With MACE-MPA-0 (machine-learned potential), we obtain for GaRuMnNb in F-43m (biaxial ε<sub>∥</sub> = -4.5%, (001) plane) a strain energy of 48.48 meV atom⁻¹ and a mean biaxial stress (tension positive) of -8.970 GPa. With PBEsol, we obtain for HfTiO<sub>4</sub> (hafnium titanate) in P-42<sub>1</sub>m (biaxial ε<sub>∥</sub> = -1.6%, (001) plane) a strain energy of 7.320 meV atom⁻¹ and a mean biaxial stress (tension positive) of -6.264 GPa. With AM05, we obtain for Al<sub>2</sub>Ru in I4/mmm (biaxial ε<sub>∥</sub> = -1.5%, (100) plane) a strain energy of 6.689 meV atom⁻¹ and a mean biaxial stress (tension positive) of -5.264 GPa. Calculations on BiScO<sub>4</sub> in Cmmm (biaxial ε<sub>∥</sub> = +1%, (010) plane) with MACE-MPA-0 (machine-learned potential) yield a strain energy of 2.878 meV atom⁻¹ and a mean biaxial stress (tension positive) of 3.327 GPa. With PET-MAD-S 1.6 (machine-learned potential), we obtain for Mg3Cu2Zn2P4 in P-3m1 (-2.4% uniaxial strain along [11-20]) a strain energy of 3.772 meV atom⁻¹ and a uniaxial stress σ (positive in tension) of -3.123 GPa. With CHGNet 0.3.0 (machine-learned potential), we obtain for ZrB<sub>12</sub> (zirconium dodecaboride) in Fm-3m (biaxial ε<sub>∥</sub> = -1.2%, (111) plane) a strain energy of 2.669 meV atom⁻¹ and a mean biaxial stress (tension positive) of -4.801 GPa. With SevenNet-0 (machine-learned potential), we obtain for Mo<sub>15</sub>Ta in Pm-3m (biaxial ε<sub>∥</sub> = +0.5%, (001) plane) a strain energy of 0.554 meV atom⁻¹ and a mean biaxial stress (tension positive) of 1.073 GPa. With MACE-MPA-0 (machine-learned potential), we obtain for WSr<sub>2</sub>O<sub>4</sub> in I4/mmm (biaxial ε<sub>∥</sub> = +2%, (100) plane) a strain energy of 6.334 meV atom⁻¹ and a mean biaxial stress (tension positive) of 3.255 GPa. With rev-vdW-DF2, we obtain for ULi<sub>4</sub>O<sub>5</sub> in I4/m (biaxial ε<sub>∥</sub> = +1.5%, (001) plane) a strain energy of 1.721 meV atom⁻¹ and a mean biaxial stress (tension positive) of 2.143 GPa. Calculations on GaZnF<sub>5</sub> in Immm (under uniaxial strain of +3% in the [100] direction, other dimensions fixed) with PBEsol (remark: doubtful: two programs disagree under PBEsol) yield a strain energy of 7.575 meV atom⁻¹. With MACE-MPA-0 (machine-learned potential), we obtain for In<sub>7</sub>Pd<sub>3</sub> in Im-3m (uniaxial strain ∥ [001]: +1.2%) a strain energy of 0.889 meV atom⁻¹ and a uniaxial stress σ (positive in tension) of 1.064 GPa. Calculations on CrTa<sub>3</sub>Zr<sub>2</sub> in R-3m (under uniaxial strain of +2.4% in the [1-100] direction, other dimensions fixed) with PET-OMAD-S (machine-learned potential) yield a strain energy of 5.866 meV atom⁻¹ and a uniaxial stress σ (positive in tension) of 4.238 GPa. Calculations on Ag9Cu3Sn4 in Pm (-1.5% biaxial strain in the (010) plane) with SevenNet-0 (machine-learned potential) yield a strain energy of 1.650 meV atom⁻¹ and a mean biaxial stress (tension positive) of -0.975 GPa. Calculations on half-Heusler TiPtGe in F-43m (-0.75% uniaxial strain along [110]) with PET-MAD-S 1.6 (machine-learned potential) yield a strain energy of 0.577 meV atom⁻¹ and a uniaxial stress σ (positive in tension) of -1.391 GPa. With PET-OMat-S+D3(BJ) (machine-learned potential), we obtain for N (elemental nitrogen) in P6<sub>3</sub>/mmc (biaxial ε<sub>∥</sub> = -1%, (0001) plane) a strain energy of 0.059 meV atom⁻¹ and a mean biaxial stress (tension positive) of -0.075 GPa. Calculations on β-gallium mononitride (uniaxial strain ∥ [110]: +0.8%) with GFN1-xTB (tight binding) yield a strain energy of 0.375 meV atom⁻¹ and a uniaxial stress σ (positive in tension) of 1.151 GPa. With LDA, we obtain for L10 CoPt in P4/mmm (-2.25% biaxial strain in the (001) plane) (remark: doubtful) a strain energy of 19.92 meV atom⁻¹. With PET-OMat-S (machine-learned potential), we obtain for W<sub>2</sub>S<sub>3</sub> in P2<sub>1</sub>/m ((001) biaxial strain, ε<sub>∥</sub> = +1%, ε<sub>⊥</sub> = 0) a strain energy of 2.570 meV atom⁻¹ and a mean biaxial stress (tension positive) of 2.425 GPa. Calculations on Ag<sub>5</sub>Cu in Cmmm (biaxial ε<sub>∥</sub> = +3%, (001) plane) with EAM (force field) yield a strain energy of 5.363 meV atom⁻¹ and a mean biaxial stress (tension positive) of 1.552 GPa. Calculations on B1 yttrium monoselenide (uniaxial strain ∥ [001]: +0.8%) with SevenNet-l3i5 (machine-learned potential) yield a strain energy of 0.786 meV atom⁻¹ and a uniaxial stress σ (positive in tension) of 1.286 GPa. Calculations on thiourea (thiocarbamide) in Pnma (uniaxial strain ∥ [001]: +1.2%) with PET-MAD-S 1.6+D3(BJ) (machine-learned potential) yield a strain energy of 0.082 meV atom⁻¹ and a uniaxial stress σ (positive in tension) of 0.210 GPa. Calculations on K<sub>6</sub>AsBi in P-6m2 (biaxial ε<sub>∥</sub> = +0.5%, (10-10) plane) with r2SCAN yield a strain energy of 0.130 meV atom⁻¹ and a mean biaxial stress (tension positive) of 0.127 GPa. Calculations on Pd<sub>7</sub>V in I4/mmm ((110) biaxial strain, ε<sub>∥</sub> = +3%, ε<sub>⊥</sub> = 0) with r2SCAN yield a strain energy of 33.03 meV atom⁻¹ and a mean biaxial stress (tension positive) of 11.05 GPa. With PBEsol, we obtain for Sb2O3 in Pccn (-2.25% uniaxial strain along [001], other dimensions held) a strain energy of 2.873 meV atom⁻¹ and a uniaxial stress σ (positive in tension) of -2.256 GPa. With r2SCAN, we obtain for Hf2W7 in P-3m1 (-3% biaxial strain in the (0001) plane, other dimensions held) (remark: doubtful) a strain energy of 55.41 meV atom⁻¹. With MEAM (force field), we obtain for NiCoFe<sub>5</sub> in R3m ((10-10) biaxial strain, ε<sub>∥</sub> = +4.5%, ε<sub>⊥</sub> = 0) a strain energy of 51.99 meV atom⁻¹ and a mean biaxial stress (tension positive) of 14.15 GPa. With r2SCAN, we obtain for In2SnS in I-42d (+4.5% biaxial strain in the (001) plane, other dimensions held) a strain energy of 32.34 meV atom⁻¹ and a mean biaxial stress (tension positive) of 3.399 GPa. With PET-MAD-S 1.6 (machine-learned potential), we obtain for Ir<sub>2</sub>Co<sub>3</sub>Si<sub>5</sub> in C2/m (under uniaxial strain of +1.6% in the [100] direction, other dimensions fixed) a strain energy of 2.330 meV atom⁻¹ and a uniaxial stress σ (positive in tension) of 3.800 GPa. Calculations on ZnGaAsS in R3m (-1.6% biaxial strain in the (0001) plane) with PBEsol yield a strain energy of 6.329 meV atom⁻¹ and a mean biaxial stress (tension positive) of -2.719 GPa. With PBEsol, we obtain for GeSi<sub>5</sub> in P2/c (biaxial ε<sub>∥</sub> = +3%, (001) plane) a strain energy of 17.54 meV atom⁻¹ and a mean biaxial stress (tension positive) of 4.346 GPa. Calculations on Pd<sub>9</sub>CoFe<sub>2</sub> in P4/mmm ([001], [100] shear strain component = +2.25%) with EAM (force field) yield a strain energy of 1.909 meV atom⁻¹ and a σ<sub>shear</sub> of 1.940 GPa. Calculations on Ni<sub>3</sub>TiGe<sub>2</sub> in P6<sub>3</sub>/mmc (uniaxial strain ∥ [0001]: -2.4%) with SevenNet-0 (machine-learned potential) yield a strain energy of 2.774 meV atom⁻¹ and a uniaxial stress σ (positive in tension) of -2.975 GPa.